Simulation summary

[r2SCAN] InZn4Mg (F-43m, cubic): avg. Bader charge (Mg) = 1.55 e, avg. Bader charge (Zn) = -0.36 e, avg. Bader charge (In) = -0.13 e
[r2SCAN] ZnTi2N (P6_3/mmc, hexagonal): avg. Bader charge (Ti) = 1.44 e, avg. Bader charge (Zn) = -0.95 e, avg. Bader charge (N) = -1.93 e
[r2SCAN+rVV10] SO2ClF (Pca2_1, orthorhombic): avg. Bader charge (S) = 3.48 e, avg. Bader charge (Cl) = -0.14 e, avg. Bader charge (O) = -1.32 e, avg. Bader charge (F) = -0.71 e
[r2SCAN] ZrPd2Zn2 (C2/m): avg. Bader charge (Zr) = 1.63 e, avg. Bader charge (Pd) = -0.82 e, avg. Bader charge (Zn) = 0.01 e
[r2SCAN] Hf6GaN3 (P2_1/m, monoclinic): avg. Bader charge (Ga) = -1.57 e, avg. Bader charge (Hf) = 1.24 e, avg. Bader charge (N) = -1.96 e
[r2SCAN+rVV10] NH4HF2 (Pmna, orthorhombic): avg. Bader charge (N) = -1.20 e, avg. Bader charge (H) = 0.56 e, avg. Bader charge (F) = -0.80 e
[r2SCAN] GaPd5Te (P4/mmm, tetragonal): avg. Bader charge (Pd) = -0.19 e, avg. Bader charge (Ga) = 0.70 e, avg. Bader charge (Te) = 0.23 e
[r2SCAN+U] RhNiF6 (Fm-3m, cubic): avg. Bader charge (Ni) = 1.62 e, avg. Bader charge (Rh) = 2.10 e, avg. Bader charge (F) = -0.62 e
[r2SCAN] Ti3Li2O7 (P2_1/m, monoclinic): avg. Bader charge (Li) = 0.90 e, avg. Bader charge (Ti) = 2.32 e, avg. Bader charge (O) = -1.25 e
[r2SCAN+rVV10] Nb3PoAt7 (P3m1, trigonal): avg. Bader charge (Nb) = 1.07 e, avg. Bader charge (Po) = -0.40 e, avg. Bader charge (At) = -0.40 e
[r2SCAN+rVV10] Ta4AuCo2Se12 (C2/m, monoclinic): avg. Bader charge (Co) = 0.24 e, avg. Bader charge (Au) = 0.02 e, avg. Bader charge (Ta) = 1.73 e, avg. Bader charge (Se) = -0.62 e
[r2SCAN] ordered Hf0.5Zr0.5Ru (Fm-3m, cubic): avg. Bader charge (Hf) = 1.55 e, avg. Bader charge (Zr) = 1.58 e, avg. Bader charge (Ru) = -1.56 e